formula  symmetry  theory  cell length a [angstrom]  lattice parameter c [angstrom]  density [g cm⁻³]  mean nearest-neighbour distance [angstrom]  average nearest-neighbor distance around O (CN = 3) [angstrom]
rhombohedral O8Zr5  R-3m, no. 166  DFT-r2SCAN  6.506  14.22  5.582  2.154  2.166